crystal & space group & system & functional & remark & result \\
\hline
Sr$_3$GaNbO$_7$ (strontium gallium niobium oxide) & #107 & +1% biaxial strain in the (001) plane & DFT (PBEsol) & - & calculated energy band gap 0.42 eV \\
Fe$_2$Co$_2$PdNi$_3$ intermetallic & #25 & +2% biaxial strain in the (001) plane & DFT (PBEsol) & - & a-axis length 3.631 angstrom; lattice parameter b 3.640 angstrom; c 6.877 angstrom; mass per unit volume 9.357 g/cc; mean NN distance 2.466 angstrom; smallest first-neighbour distance of palladium 2.539 angstrom \\
Si clathrate VIII & - & +3.6% uniaxial strain along [001] & GFN1-xTB (tight binding) & - & E$_{strained}$ − E$_{unstrained}$ 8.644 meV per atom; uniaxial tensile stress (negative in compression) 3.245 GPa \\
SnCdGe$_2$O$_7$ & #5 & - & DFT (r2SCAN) & - & effective mass of electrons 0.27 m_0 \\
TaSe$_2$ (tantalum selenide) & #194 & -0.75% biaxial strain in the (0001) plane & PBE+D3(BJ) & without LO-TO splitting & highest-frequency Γ mode without LO–TO splitting 268 1/cm \\
Sn$_2$Pb$_5$S$_5$Se$_2$ & #160 & +3% biaxial strain in the (10-10) plane & DFT (PBE) & - & volume per atom 28.4 A^3/atom \\
GeSb$_2$Te$_4$ & - & two-dimensional crystal & HSEsol & - & calculated min. direct gap 0.695 eV \\
NaBiSe$_2$ (sodium bismuth selenide) & #227 & - & DFT (r2SCAN) & doubtful: it includes the strain energy of another functional's geometry & E$_{form}$ -0.86 eV atom⁻¹ \\